Simulation summary

r²SCAN+D3(BJ) gives a (100)-oriented Sn3Ge2Si surface (#119) (8.6 Å layer with hydrogen surface passivation) a surface energy γ relative to the bulk crystal and gas-phase H2 of 0.483 J m⁻². HSE06 gives a (311)-oriented α-Sn surface (#227) (7.9 Å layer with hydrogen surface passivation) (remark: doubtful: it includes the strain energy of another functional's geometry) a surface energy γ relative to the bulk crystal and gas-phase H2 of 0.550 J m⁻². LAK gives a (100)-oriented SnGe4Si surface (#119) (4.1 Å layer with hydrogen surface passivation) (remark: doubtful: it includes the strain energy of another functional's geometry) a surface energy γ relative to the bulk crystal and gas-phase H2 of 0.225 J m⁻². r²SCAN+SOC gives the (0001) surface of SnGe (P63/mmc) (14.1 Å film, hydrogen-capped) (remark: doubtful: it includes the strain energy of another functional's geometry) a surface energy γ relative to the bulk crystal and gas-phase H2 of 0.425 J m⁻².